DFT results

formula & space group & functional & remark & result \\
\hline
C$_{8}$H$_{18}$N$_{4}$O$_{6}$ & P2$_{1}$/c & r²SCAN+rVV10 & - & electron mass (along a) 1.8 m_e \\
Sr$_{2}$LaN$_{2}$ & R$\bar{3}$m & r²SCAN+rVV10 & - & nearest neighbours (Sr–N) 2.58 Å; nearest neighbours (La–N) 2.65 Å \\
Sc3Pt & Pnma & r²SCAN & - & interband ε2 (0.5 eV) 43; interband ε2 (0.75 eV) 28; interband ε2 (1 eV) 25; interband ε2 (1.25 eV) 26; interband ε2 (1.5 eV) 25; interband ε2 (2 eV) 19 \\
BaIn$_{2}$Se$_{2}$S$_{2}$ & Cccm & HSE06 & - & computed band gap 3.02 eV \\
Y$_{4}$Ni$_{3}$Ge$_{8}$ & Pmm2 & r²SCAN & - & volume 18.4 Å³/atom \\
indium monoselenide (InSe) & I4/mcm & r²SCAN+rVV10 & - & nearest neighbours (In–Se) 2.62 Å; nearest neighbours (In–In) 3.39 Å \\
IrSbSe$_{4}$ & C2/m & r²SCAN+rVV10 shifted to the HSE06 gap & - & computed onset above band gap 0.17 eV; onset of direct absorption at 10 per μm 1.67 eV; direct absorption at 589 nm 29 per μm; efficiency of an ideal solar cell 0.5 μm thick by direct absorption 26.3 % \\
Y$_{2}$Ni$_{3}$AuGe$_{4}$ & P$\bar{4}$m2 & r²SCAN & - & shear modulus 52.0 GPa; Young's modulus 137 GPa; Poisson ratio 0.32; density 8.41 g/cm³; hydrostatic bulk modulus 129 GPa; universal anisotropy index 0.31 \\
RbK2AsBr6 & R3 & HSE06 & - & computed least direct gap 3.99 eV; computed band gap with spin-orbit coupling 3.84 eV \\
potassium hypochromate (K$_{3}$CrO$_{4}$) & Fmm2 & r²SCAN+U & - & mean Bader charge (K) 0.85 e; mean Bader charge (Cr) 2.06 e; mean Bader charge (O) -1.15 e \\
Tl6WO12 & R-3 & r²SCAN & - & electrons per atom (filled shells, O 2p) 4.9; band centre from the valence band top (filled shells, O 2p) -2.09 eV \\
CaScPt & P4/nmm & r²SCAN & metallic, and in good metals electrons carry most of the heat & bulk over shear modulus 4.25; longitudinal sound speed 3.51 km/s; transverse sound speed 1.49 km/s; mean sound speed 1.68 km/s; Debye temperature 172 K; minimum lattice thermal conductivity 0.43 W/(m K) \\
Cu$_{2}$Al & I4/mmm & r²SCAN & - & states at the Fermi level 0.22 per eV per atom \\
BiGaO$_{3}$ & P2$_{1}$/c & r²SCAN shifted to the HSE06 gap & - & refractive index at long wavelengths 2.13; electronic permittivity 4.54; refractive index at 589 nm 2.20; birefringence at long wavelengths 0.095; birefringence at 589 nm 0.113; Abbe number 23 \\
Bi3OsO7 & P21 & r²SCAN & - & volume 14.4 Å³/atom \\
Tl3Mn2Se4 & C2/c & r²SCAN+rVV10 & - & band centre from the Fermi level (filled shells, Se 4p) -2.55 eV \\
Ba3AgPdO6 & R-3c & r²SCAN & - & electrons per atom (filled shells, O 2p) 5.1; band centre from the Fermi level (filled shells, O 2p) -2.41 eV \\
C5HBrClN3S & P21/c & r²SCAN+rVV10 shifted to the HSE06 gap & - & refractive index at 589 nm (at 32° from a) 1.61; refractive index at 589 nm (at 32° from c) 2.26; refractive index at 589 nm (along b) 2.38 \\
Pd$_{6}$Ag$_{5}$As & Immm & r²SCAN & - & nearest neighbours (Pd–As) 2.49 Å; nearest neighbours (Pd–Ag) 2.72 Å \\
Sr$_{2}$Cu$_{3}$Ga$_{4}$Ge & P$\bar{4}$m2 & r²SCAN & - & absorption of a small sphere in water (400 to 700 nm) 20 μm²/μm³; absorption of a small sphere in water (700 to 1350 nm) 5.4 μm²/μm³ \\
NH$_{4}$Gd(C$_{2}$O$_{4}$)$_{2}$·H$_{2}$O & P2/c & r²SCAN+rVV10 & - & shear modulus 14.3 GPa; Young's modulus 37.0 GPa; Poisson ratio 0.29; density 2.82 g/cm³; hydrostatic bulk modulus 29.1 GPa; universal anisotropy index 3.4 \\
Ti$_{6}$Ir$_{5}$Ge & C2/m & r²SCAN & - & volume 14.9 Å³/atom \\
CaIn$_{6}$Bi$_{2}$ & C2/m & r²SCAN+rVV10 & - & reflectance (450 nm) 73 %; reflectance (550 nm) 74 %; reflectance (633 nm) 74 %; reflectance (650 nm) 74 % \\
ullmannite-type IrSbS & - & r²SCAN & - & nearest neighbours (Ir–S) 2.47 Å; nearest neighbours (Sb–S) 2.51 Å \\
IrPdB & P2$_{1}$/m & r²SCAN & - & shear modulus 55.9 GPa; Young's modulus 154 GPa; Poisson ratio 0.38; density 13.7 g/cm³; hydrostatic bulk modulus 206 GPa; universal anisotropy index 11 \\
K2SrFeO4 & I-4 & r²SCAN+U & - & nearest neighbours (Fe–O) 1.80 Å; nearest neighbours (Sr–O) 2.40 Å; nearest neighbours (K–O) 2.63 Å \\
La$_{6}$Co$_{2}$In & Immm & r²SCAN & - & nearest neighbours (La–Co) 2.47 Å; nearest neighbours (Co–In) 2.90 Å; nearest neighbours (La–In) 3.20 Å \\
Sc$_{2}$PtP & Amm2 & r²SCAN & - & nearest neighbours (Pt–P) 2.61 Å; nearest neighbours (Sc–Pt) 2.71 Å; nearest neighbours (Sc–P) 2.72 Å \\
HfZrBi & I4mm & r²SCAN & - & unscreened plasma energy of free electrons 2.80 eV; least unscreened plasma energy over polarisations 2.64 eV; lowest plasmon 7.16 eV; sunlight absorbed by an opaque piece 46 %; daylight through a 10 nm film 17 %; width of hyperbolic range 0.00 eV \\
Fr$_{2}$CaI$_{2}$Cl$_{2}$ & I4/mmm & r²SCAN+rVV10 & - & energy of formation -2.22 eV/atom \\
Sc$_{4}$BBr$_{3}$Cl$_{2}$ & C2/m & r²SCAN & - & permittivity at 633 nm (ε1) 4.8; permittivity at 633 nm (ε2) 7.1 \\
TiCuGeAs & P4/nmm & r²SCAN & - & interband ε2 (0.5 eV) 53; interband ε2 (0.75 eV) 33; interband ε2 (1 eV) 31; interband ε2 (1.25 eV) 30; interband ε2 (1.5 eV) 29; interband ε2 (2 eV) 20 \\